Compound  Space group  Functional  Result
POClF<sub>2</sub>  Pnma  evGW0  computed electronic band gap 10.64 eV
LiZnBO3  Cc  r2SCAN meta-GGA  shear modulus of elasticity 44 GPa; Young's modulus (Y) 114 GPa